Computed values

Crystal; Space group; Case; Functional; Remark; Energy of adsorption per chlorine atom from 1/2 Cl2, negative when bound, neglecting zero-point vibrations [eV]
scandium trialuminide; No. 221; free-standing (100) nanofilm (thickness 0.61 nm), 3 atomic layers, both faces Al-terminated, with 6 Cl atoms/nm² adsorbed in an ordered layer on the top face; RPBE on rescaled r2SCAN geometries; not checked against measurements; -2.18
iridium; No. 225; free-standing (111) nanofilm (thickness 0.67 nm), 3 atomic layers, with 7.8 Cl atoms/nm² adsorbed in an ordered layer on the top face; PBEsol on rescaled r2SCAN geometries; "not checked against measurements; the adsorbed atoms are so close that they probably repel and overlap"; -1.27
cobalt disilicide; No. 225; free-standing (111) nanofilm (thickness 0.61 nm), 6 atomic layers, both faces Si-terminated and cut 0.77 Å above the next Co layer, with 8.2 Cl atoms/nm² adsorbed in an ordered layer on the top face; RPBE on rescaled r2SCAN geometries; not checked against measurements; -1.47
ruthenium aluminide; No. 221; free-standing (110) nanofilm (thickness 1.05 nm), 5 atomic layers, with 7.9 Cl atoms/nm² adsorbed in an ordered layer on the top face; RPBE on rescaled r2SCAN geometries; "not checked against measurements; the adsorbed atoms are so close that they probably repel and overlap"; -1.51
molybdenum disilicide; No. 139; free-standing (110) nanofilm (thickness 0.68 nm), 3 atomic layers, with 5.6 Cl atoms/nm² adsorbed in an ordered layer on the top face; PBEsol on rescaled r2SCAN geometries; not checked against measurements; -1.93
molybdenum; No. 229; free-standing (111) nanofilm (thickness 0.73 nm), 8 atomic layers, with 5.8 Cl atoms/nm² adsorbed in an ordered layer on the top face; RPBE on rescaled r2SCAN geometries; not checked against measurements; -2.79
tantalum; No. 229; free-standing (110) nanofilm (thickness 1.17 nm), 5 atomic layers, with 6.5 Cl atoms/nm² adsorbed in an ordered layer on the top face; PBEsol on rescaled r2SCAN geometries; not checked against measurements; -3.23
niobium arsenide; No. 109; free-standing (001) nanofilm (thickness 1.18 nm), 8 atomic layers, unlike faces with the top one Nb-terminated, with 8.3 Cl atoms/nm² adsorbed in an ordered layer on the top face; PBEsol on rescaled r2SCAN geometries; not checked against measurements; -3.32
nickel monoaluminide; No. 221; free-standing (110) nanofilm (thickness 1.21 nm), 6 atomic layers, with 8.6 Cl atoms/nm² adsorbed in an ordered layer on the top face; RPBE on rescaled r2SCAN geometries; "not checked against measurements; the adsorbed atoms are so close that they probably repel and overlap"; -1.33
cobalt aluminide; No. 221; free-standing (110) nanofilm (thickness 0.8 nm), 4 atomic layers, with 8.9 Cl atoms/nm² adsorbed in an ordered layer on the top face; PBEsol; "not checked against measurements; the adsorbed atoms are so close that they probably repel and overlap"; -1.83
tungsten; No. 229; free-standing (110) nanofilm (thickness 0.67 nm), 3 atomic layers, with 7 Cl atoms/nm² adsorbed in an ordered layer on the top face; PBEsol on rescaled r2SCAN geometries; "not checked against measurements; the adsorbed atoms are so close that they probably repel and overlap"; -2.65
tantalum nitride; No. 187; free-standing (0001) nanofilm (thickness 0.72 nm), 5 atomic layers, both faces Ta-terminated, with 6.7 Cl atoms/nm² adsorbed in an ordered layer on the top face; PBEsol on rescaled r2SCAN geometries; "not checked against measurements; the adsorbed atoms are so close that they probably repel and overlap"; -3.40